r2SCAN run on Ca3MnP3 in Imm2 finished: volume = 23.2 Å³ per atom
r2SCAN+U run on K3La2CeO6 in C2/m finished: calculated band gap = 1.29 eV
r2SCAN run on Sc8PdGa2 in C2/m finished: mean Bader basin volume (Sc) = 16.1 Å³, mean Bader basin volume (Pd) = 37.7 Å³, mean Bader basin volume (Ga) = 35.3 Å³
r2SCAN+rVV10 run on Y3CoTe in P21/m finished: calculated band gap = 0.00 eV
HSE06 run on InCrF4 in C2/c finished: calculated least direct gap = 2.03 eV
r2SCAN shifted to the HSE06 gap run on LaAgOSe in P4/nmm finished: refractive index at long wavelengths = 2.56, electronic permittivity = 6.54, refractive index at 589 nm = 2.79, birefringence at long wavelengths = 0.023, birefringence at 589 nm = 0.026, onset of direct absorption at 1 per μm = 2.22 eV
r2SCAN+rVV10 run on Fr2VSeS2 in C2/m finished: volume = 35.5 Å³ per atom
r2SCAN + spin-orbit coupling run on TlCdIBr2 in P21/m finished: valence spin splitting = 0.00 meV, valence spin splitting coefficient α = 0.00 eV Å, conduction spin splitting = 0.00 meV, conduction spin splitting coefficient α = 0.00 eV Å
r2SCAN run on Cu2MnSnSeS3 in Cm finished: field gradient Vzz (Cu) = 1.61 ×10²¹ V/m², field gradient's asymmetry (Cu) = 0.42, quadrupole coupling size (Cu) = 8.58 MHz, highest NQR line (Cu) = 4.42 MHz, field gradient Vzz (Mn) = 1.45 ×10²¹ V/m², field gradient's asymmetry (Mn) = 0.79
r2SCAN+rVV10 run on BaCa2P2 in P-3m1 finished: shear modulus = 24.9 GPa, Young's modulus = 62.6 GPa, Poisson ratio = 0.26, density = 3.04 g/cm³, hydrostatic bulk modulus = 43.0 GPa, universal anisotropy index = 0.43
r2SCAN run on Mg2Rh5SnP2 in P4/mbm finished: interband ε2 (0.5 eV) = 52, interband ε2 (0.75 eV) = 43, interband ε2 (1 eV) = 33, interband ε2 (1.25 eV) = 19, interband ε2 (1.5 eV) = 18, interband ε2 (2 eV) = 14
r2SCAN run on V2FePt9 in P4/mmm finished: states at the Fermi level per eV per atom of its element (V 3d) = 0.88, states at the Fermi level per eV per atom of its element (Fe 3d) = 0.73, states at the Fermi level per eV per atom of its element (Pt 5d) = 0.62
r2SCAN run on Sr3Rh7Zn2 in R-3m finished: interband ε2 (0.5 eV) = 72, interband ε2 (0.75 eV) = 68, interband ε2 (1 eV) = 54, interband ε2 (1.25 eV) = 52, interband ε2 (1.5 eV) = 31, interband ε2 (2 eV) = 22
r2SCAN run on Hf2Ta2AlC3 in P63/mmc finished: unscreened plasma energy of free electrons = 3.18 eV, least unscreened plasma energy over polarisations = 1.75 eV, lowest plasmon = 21.53 eV, sunlight absorbed by an opaque piece = 49 %, daylight through a 10 nm film = 24 %, width of hyperbolic range = 0.00 eV
r2SCAN run on YAu4Bi in P6/mmm finished: states at the Fermi level per eV per atom of its element (Y 4d) = 0.61, states at the Fermi level per eV per atom of its element (Au 5d) = 0.078, states at the Fermi level per eV per atom of its element (Bi 6s) = 0.029, states at the Fermi level per eV per atom of its element (Bi 6p) = 0.50
r2SCAN run on La3Sc2Sn3 in P63/mcm finished: states at Fermi level with spin-orbit coupling = 0.58 per eV per atom